Computed values

Within vdW-DF-cx, CrKF2Cl2 [P4/mmm, No. 123] (on the lattice of KTiF2Cl2) is found to have a largest on-site spin moment of 2.761 μB. Within rev-vdW-DF2, SnSTe [R-3m, No. 166] is found to have a D_calc of 5.769 g/cm³, a mean nearest-neighbour distance of 2.764 Å, a unit-cell parameter a of 3.888 Å, a lattice parameter c of 36.72 Å and an average Sn-site bond length (3 nearest neighbors) of 2.659 Å. KAgO2 (potassium silver oxide) [Pmmm, No. 47] (-3% biaxial strain in the (001) plane, other dimensions held) was studied in SCAN, where its elastic strain energy equals 16.38 meV per atom and its mean biaxial stress (tension positive) equals -5.666 GPa. Within PET-OMat-S (machine-learned potential), ordered HfRu2Sn0.25Ge0.75 [Pm-3m, No. 221] (remark: without LO-TO splitting) is found to have a highest-frequency Γ mode without LO–TO splitting of 239 cm⁻¹. Within r2SCAN+D3(BJ), C4H5BrClN3 [P-1, No. 2] (+4.5% biaxial strain in the (001) plane) is found to have an elastic strain energy of 2.301 meV per atom and a mean biaxial stress (tension positive) of 0.561 GPa. Zr3Ta3Si4 (zirconium tantalum silicide) [Amm2, No. 38] was studied in PBEsol, where its heat of formation equals -0.85 eV/atom. Within PBEsol, ordered Rh3Al2.5Ga1.5 [Pm, No. 6] is found to have a volume per atom of 14.6 Å³ per atom. the V-Ga-Pt compound V6GaPt [Pm-3, No. 200] was studied in r²SCAN, where its D_calc equals 8.711 g/cm³, its mean nearest-neighbour distance equals 2.446 Å, its unit-cell parameter a equals 4.773 Å and its average Pt-site bond length (12 nearest neighbors) equals 2.665 Å. Within rev-vdW-DF2, MnS2 [P63mc] is found to have a heat of formation of -0.69 eV/atom. As measured, MnS2 (Pa-3) has a formation enthalpy of -0.77978 eV/atom (298 K). Within HSE06, Ca2OPo [P4/nmm, No. 129] is found to have a computed smallest direct gap of 2.614 eV. Within HSE06, Ge4SSeTe2 [Fmm2] is found to have a computed E_gap of 0.23 eV. the Sc-Pb compound ScPb [Pnma, No. 62] was studied in PBEsol, where its volume per atom equals 24.5 Å³ per atom.